{"formula": "intermetallic TiNb2Cd", "sg": "P4_2/mmc", "xc": "HSE", "calculated bandgap [eV]": 0.00}
{"formula": "GaZnNO", "sg": "Pca2_1", "case": "+3% [100] uniaxial strain, lateral dimensions fixed", "xc": "WC", "calculated bandgap [eV]": 1.18}
{"formula": "MnSe2 (manganese selenide)", "sg": "Cmmm", "xc": "HSE", "calculated bandgap [eV]": 0.00}
{"formula": "Zn3Mg3S2Se4", "sg": "P3m1", "case": "under 1 GPa pressure", "xc": "HSE", "calculated bandgap [eV]": 2.92}
{"formula": "Sc2BiSb", "sg": "P3m1", "case": "P3m1 order with 12% unlike pairs", "xc": "HSE", "calculated bandgap [eV]": 0.00}
{"formula": "Sc3TiSn2N2 (scandium titanium tin nitride)", "sg": "P3m1", "case": "+1.6% equibiaxial strain in (0001), other strain components zero", "xc": "HSE", "calculated bandgap [eV]": 0.00}
{"formula": "intermetallic ScAuAl", "sg": "P-62c", "case": "under biaxial strain of -0.8% in the (10-10) plane", "xc": "SG4", "calculated bandgap [eV]": 0.00}
{"formula": "Ba3TaSe6 (barium tantalum selenide)", "sg": "C2/m", "xc": "GGA-PBEsol", "calculated bandgap [eV]": 0.00}
{"formula": "Nb2CuLaO7Br", "sg": "P4/mmm", "xc": "v2-sregTM", "calculated bandgap [eV]": 0.00}
{"formula": "C8H2Cl4O4", "sg": "C2/m", "case": "under 4.5 GPa pressure", "xc": "GW (G₀W₀@PBEsol)", "calculated bandgap [eV]": 5.16}
{"formula": "C4HClN2S2", "sg": "P2_1/c", "case": "under 1 GPa pressure", "xc": "HSEsol", "calculated bandgap [eV]": 2.21}
{"formula": "ordered Ni2CuIn0.5Ga0.5", "sg": "I4/mmm", "xc": "rev-vdW-DF2", "calculated bandgap [eV]": 0.00}
{"formula": "CsPbBr3 (cesium lead bromide)", "sg": "P4/mbm", "case": "-2% uniaxial deformation along [100]", "xc": "HSE", "calculated bandgap [eV]": 2.50}
{"formula": "C5H4O3", "sg": "P2_1/c", "case": "under 2 GPa pressure", "xc": "HSE06+D3", "calculated bandgap [eV]": 4.53}
{"formula": "Ta2TiSiC4", "sg": "P3m1", "case": "+2% biaxial strain in the (10-10) plane", "xc": "N12", "calculated bandgap [eV]": 0.00}
{"formula": "ordered Sr0.2Ca0.8Ag", "sg": "P4/mmm", "xc": "r²SCAN", "calculated bandgap [eV]": 0.00}